r2SCAN molecular dynamics predicts that the recoil ejection of WH from the surface of (110) surface of tungsten, initially bare, with 10.6 hydrogen atoms added per square nanometer (WH incl. shared ligands, outward surface-normal kick, 10 W-W, 2 W-H, 2 H-W surface bonds, W 1.06 Å below the top atom, 0.85 nm² cell, 0 K) (remark: not checked against measurements) has an outward kinetic energy of the emitted tungsten atom far from the surface, estimated for a recoil of 11.46 eV of 0.36 eV and an outward kinetic energy of the emitted tungsten atom far from the surface, estimated for a recoil of 15.25 eV of 4.28 eV.